First-principles data

According to CCSD(T) with measured sublimation enthalpies, the overall reaction MoF5(g) + (5/8) Si2H6(g) → Mo(s) + (5/4) SiF4(g) + (15/8) H2(g) has an enthalpy of reaction at 298 K of -8.06 eV.
According to ωB97M(2) with measured sublimation enthalpies, the overall reaction RuO4(g) + (8/3) NH3(g) = Ru(s) + (4/3) N2(g) + 4 H2O(g) (remark: the same calculation in ωB97M-V missed its lab check) has an enthalpy of reaction at 298 K of -5.94 eV.
At the ωB97M(2) with measured sublimation enthalpies level, the reaction RhCl(PF3)2(g) + 1/3 Al(CH3)3(g) → Rh(s) + 1/3 AlCl3(g) + 2 PF3(g) + 1/2 C2H6(g) (remark: the same calculation in ωB97M-V missed its lab check) shows an enthalpy of reaction at 298 K of -1.49 eV.
According to ωB97M-V with measured sublimation enthalpies and rev-vdW-DF2's formation energy of the solid, the reaction 6 Al(C2H5)3(g) + 1/2 [ScBr3]2(g) → Al3Sc(s) + 3 Al(C2H5)2Br(g) + 6 C2H4(g) + 6 C2H6(g) (remark: this method missed its lab check) has an enthalpy of reaction at 298 K of 0.66 eV.
According to ωB97M(2) with measured sublimation enthalpies, the reaction Ir(CH2CHCHCH2)Cp(g) + 25/2 H2(g) → Ir(s) + 9 CH4(g) (remark: the same calculation in ωB97M-V missed its lab check) has an enthalpy of reaction at 298 K of -9.42 eV.
According to ωB97M-V with measured sublimation enthalpies and rev-vdW-DF2's formation energy of the solid, the reaction MoO2Cl2(g) + 5 SiH2I2(g) → MoSi2(s) + SiCl2(g) + 2 SiO(g) + 5 H2(g) + 10 I(g) (remark: this method missed its lab check) has an enthalpy of reaction at 298 K of 16.28 eV.
At the ωB97M(2) with measured sublimation enthalpies and rev-vdW-DF2's formation energy of the solid level, the reaction Ni(iPr-amd)2(g) + 4 SiH2I2(g) → NiSi2(s) + 2 CH3CH(CH3)NC(CH3)NC(CH3)CH3(g) + 2 SiI4(g) + 5 H2(g) (iPr-amd: N,N'-diisopropylacetamidinate) (remark: the same calculation in ωB97M-V missed its lab check) shows an enthalpy of reaction at 298 K of -0.48 eV.
At the ωB97M-V with measured sublimation enthalpies and rev-vdW-DF2's formation energy of the solid level, the reaction Co(tmeda)Cl2(g) + 2 SiH3N(CH3)2(g) → CoSi2(s) + tmeda(g) + 2 HN(CH3)2(g) + H2(g) + 2 HCl(g) (tmeda: tetramethylethylenediamine) (remark: this method missed its lab check) shows an enthalpy of reaction at 298 K of 0.30 eV.